Calculated properties

## HfFe2 (Fd-3m), Ta substituting for Hf, 1 in 8
DFT-PBE results
density of states within about 0.4 eV of the Fermi level: 0.898 states/eV per atom
spin polarisation near the Fermi level: -12.81 %
net spin moment of the cell: 24.76 μB
largest spin moment on one atom: 1.774 μB

## chalcopyrite CuAlTe2 (110), slab thickness = 4.2 Å
WC results
ionization potential: 5.1 eV

## B3C6PN2 (P1)
DFT-PBEsol results
static dielectric constant: 8

## rock-salt RbBr (Fm-3m)
DFT-HSE06 results
calculated band gap: 5.4 eV
experiment: band gap = 7.2 eV (NaCl structure)

## ordered BiSBr0.25Cl0.75 (Pm)
DFT-HSE06 results
remark: doubtful: it includes the strain energy of another functional's geometry
energy of mixing from BiSBr and BiSCl in the Pnma structure: 1.583 meV/atom

## TiTaCN (R3m), oxygen at the nitrogen position (ON), substitution level 1/7
DFT-PBEsol results
substitution energy: -1.4 eV

## ordered Cd0.75Zn0.25Se (11-20) (P3m1), slab thickness = 6.3 Å
PET-MAD-S 1.6 (machine-learned potential) results
surface energy: 0.3 J/m2

## PdSe2 (Pa-3), (010) surface, 12.7 Å film
DFT-PBEsol results
density of states within about 0.2 eV of the Fermi level: 0.459 states/eV per atom

## Rh2Co3CuNi2 (Fmm2)
DFT-PBE results
density of states within about 0.4 eV of the Fermi level: 1.232 states/eV per atom
spin polarisation near the Fermi level: -49.73 %
largest spin moment on one atom: 1.890 μB
energy of mixing from RhCo2Ni and RhCu2Ni in the Pmm2 structure: 43.45 meV/atom

## SiO2, slab cut parallel to the (110) plane, slab thickness of about 11 Å
DFT (LDA) results
ionization potential: 8.4 eV

## tolbachite (CuCl2), atomically thin sheet, 1-layer-thick film
PBE+D4 results
largest spin moment on one atom: 0.527 μB

## H2CdO2, phosphorus at the oxygen position (PO) in a sheet, 25% P doping
DFT (LDA) results
height between the outermost atoms: 5.017 Å
mean distance from the doped site to its nearest neighbour: 1.437 Å
change in area per atom: -4.328 %

## Li2BiNbO6 (11-20) (R-3), slab thickness = 5.1 Å
HSE06@PBE results
calculated band gap: 2.8 eV

## Ru2Cu3Al5 (P4/mmm), tin at the aluminum position (SnAl) (next to 6 Al and 8 Ru), substitution level 1/20
DFT-r2SCAN results
substitution energy: 1.5 eV

## AlGaAs2 (P4/mmm)
SCAN results
remark: doubtful: it includes the strain energy of another functional's geometry
formation energy: -0.1 eV/atom

## MoSTe (P63mc)
PET-OMat-S+D3(BJ) (machine-learned potential) results
formation energy: -0.6 eV/atom